crystal; space group; case; theory; remark; result; expt.
Pd3Pt3Zr2; No. 47; -; LDA (VWN); -; D(E) averaged from about 0.2 eV below to about 0.2 eV above E_F 0.192 states/eV per atom; -
Ge5S2SeTe2; No. 107; -; HSE06 hybrid DFT; -; calculated band gap 0.60 eV; -
Zr2HfS3Se3; No. 146; -1.5% uniaxial strain along [11-20]; r2SCAN+D3(BJ); -; mean strain normal to the load axis 0.293 %; -
SnRe2S6; No. 156; -; rev-vdW-DF2; -; D(E) averaged from about 0.2 eV below to about 0.2 eV above E_F 0.490 states/eV per atom; -
Sn8AuPt3; No. 148; at 6 GPa; DFT (PBEsol); -; atomic volume 22.2 Å³ per atom; -
MnLiAgAsTe4; No. 82; -; r2SCAN meta-GGA; -; atomic volume 31.3 Å³ per atom; -
MnFe5CoGe; Cm; -; r2SCAN meta-GGA; -; magnetization M 2.18 μB per atom; -
V2HfTe4; No. 8; -; r2SCAN meta-GGA; -; maximum local spin moment 2.470 μ_B; -
Bi3Cd4Cs; No. 123; -; TPSS; -; atomic volume 34.4 Å³ per atom; -
Hf2CdC; Cmcm; -; DFT (PBEsol); -; D(E) averaged from about 0.2 eV below to about 0.2 eV above E_F 0.352 states/eV per atom; -
RhIr3CaSr; No. 166; -; SG4; -; D(E) averaged from about 0.4 eV below to about 0.4 eV above E_F 0.992 states/eV per atom; -
Pt4GeTe5; No. 166; -1.2% biaxial strain in the (11-20) plane; HISS; -; D(E) averaged from about 0.2 eV below to about 0.2 eV above E_F 0.386 states/eV per atom; -
WTiSn2Se8; C2/m; +0.5% biaxial strain in the (001) plane; vdW-DF-C09; doubtful: the average over energy may be far from the value at the Fermi level itself, and can even change the other way; D(E) averaged from about 0.4 eV below to about 0.4 eV above E_F 0.510 states/eV per atom; -
B2 SrO; -; at 20 GPa; r2SCANh; -; calculated smallest direct gap 4.016 eV; SrO (NaCl structure, Fm-3m) at ambient pressure: smallest direct gap 5.79 eV (2 K, at X)
Sn2SrBaSe4; No. 10; -; DD-PBE0; -; calculated band gap 1.52 eV; -
VAg3; Pm-3m; -; r2SCAN+rVV10; -; "D(E) averaged from about 0.2 eV below to about 0.2 eV above E_F 0.501 states/eV per atom; average electron speed at the Fermi level 3.936 10⁵ m/s; spin polarization near the Fermi level 24.79 %; maximum local spin moment 2.786 μ_B"; -
ordered Y2Se0.5Te2.5; No. 12; -; HISS; -; atomic volume 33.9 Å³ per atom; -
CoAuO2; No. 194; -1.5% uniaxial strain along [0001]; HSE06 hybrid DFT; -; "calculated smallest direct gap 2.333 eV; energy difference ΔE with respect to the unstrained lattice 3.364 meV per atom; uniaxial tensile stress (negative in compression) -6.625 GPa"; -
MgLa2Co2; Cmmm; -2.4% uniaxial strain along [001]; BEEF-vdW; -; calculated band gap 0.00 eV; -
K3SeO4F; No. 140; +2.25% shear strain between [100] and [001]; PET-OMat-S (machine-learned potential); -; "energy difference ΔE with respect to the unstrained lattice 0.542 meV per atom; τ 0.426 GPa"; -
MnSiAl2; No. 139; -; DFT-LDA; doubtful; lowest zone-centre optic mode frequency (negative when imaginary) 197.1 cm-1; -
In3Pt2Co; No. 164; -; DFT-LDA; -; "D(E) averaged from about 0.2 eV below to about 0.2 eV above E_F 0.674 states/eV per atom; spin polarization near the Fermi level -40.18 %; maximum local spin moment 0.881 μ_B"; -
In2Te3; No. 36; +1% biaxial strain in the (001) plane; HSE12; -; calculated smallest direct gap 1.235 eV; unstrained In2Te3 (F-43m): smallest direct gap 1.14 eV (298 K)
SnGe4S3Te2; No. 160; +2.4% biaxial strain in the (0001) plane, other dimensions held; DFT-LDA; doubtful: it relaxed to a cell whose proportions differ from the given one's by over 8%; "harmonic average of the effective mass of holes over crystal directions 0.133 m₀; energy difference ΔE with respect to the unstrained lattice 11.17 meV per atom; mean biaxial stress (tension positive) 3.102 GPa"; -
wakefieldite (VYO4); -; -2% biaxial strain in the (100) plane; DFT (PBEsol); doubtful: two programs disagree under PBEsol; energy difference ΔE with respect to the unstrained lattice 11.89 meV per atom; -
PdFe5Cu2; No. 44; -; SevenNet-0 (machine-learned potential); -; lowest zone-centre optic mode frequency (negative when imaginary) 33.73 cm-1; -
ScInAl2O6; Cm; -; WC; -; atomic volume 10.7 Å³ per atom; -
BiSn2Sr2; No. 65; -; AM05; -; D(E) averaged from about 0.2 eV below to about 0.2 eV above E_F 0.378 states/eV per atom; -
Cu2ZnGeSTe3; Aem2; -; PET-MAD-S 1.6 (machine-learned potential); -; "polycrystalline transverse sound velocity 2.042 km/s; θ_D from elastic constants 232.8 K"; -
Co2TaMg; No. 225; -; EAM (force field); without LO-TO splitting; highest-frequency Γ mode without LO–TO splitting 372 cm-1; -
Y2WMoSn2C; Cm; -; DFT-LDA; doubtful: it includes the strain energy of another functional's geometry; formation energy -0.38 eV/atom; -
PbAuAgO2; No. 15; -; SCAN+rVV10; -; atomic volume 17.3 Å³ per atom; -